We ran DFT (PBEsol) on K2PdZn2Cl8 in C2/m, No. 12 and found that its volume is 28.2 Å³ per atom.
We ran DFT (r2SCAN) on Hf6AlAs2 in P-62m and found that its volume is 19.5 Å³ per atom.
We ran SevenNet-0+D3(BJ) (machine-learned potential) on K2Ti2O5 in C2/m, No. 12 and found that its volume is 15.7 Å³ per atom.
When SnGe5 in P21/m, No. 11 is calculated with SevenNet-0 (machine-learned potential), the volume is 25.8 Å³ per atom.
When La2Pt3HgSn4 in P-4m2, No. 115 is calculated with DFT (r2SCAN), the volume is 23.5 Å³ per atom.
We ran DFT (PBEsol) on Pd4Te in P-421c, No. 114 and found that its volume is 16.7 Å³ per atom.
When Zr3Ni4Si2Ge2 in Cm, No. 8 is calculated with MACE-MPA-0 (machine-learned potential), the volume is 14.9 Å³ per atom.
When Cr2InCl6 in P-31m, No. 162 is calculated with DFT (r2SCAN), the volume is 26.7 Å³ per atom.
When KCuHfS3 in Cmcm, No. 63 is calculated with PET-OMat-S (machine-learned potential), the volume is 21.7 Å³ per atom.
When YC in C2/m is calculated with DFT (PBEsol), the volume is 17.6 Å³ per atom.
When BaCu2P4 in Fddd is calculated with DFT (PBEsol), the volume is 19.8 Å³ per atom.
We ran DFT (r2SCAN) on Ag7In2Sn in Cm, No. 8 and found that its volume is 18.9 Å³ per atom.
When V4Fe5Al in P4/mmm, No. 123 is calculated with DFT (PBEsol), the volume is 11.4 Å³ per atom.
When SrMgPt2Zn in I-4m2 is calculated with PET-MAD-S 1.6 (machine-learned potential), the volume is 20.5 Å³ per atom.
When ordered Mg0.5Cd0.5I2 in P2/m, No. 10 is calculated with SevenNet-0+D3(BJ) (machine-learned potential), the volume is 34.6 Å³ per atom.
When MoMn2Si in C2/m, No. 12 is calculated with BEEF-vdW, the volume is 12.1 Å³ per atom.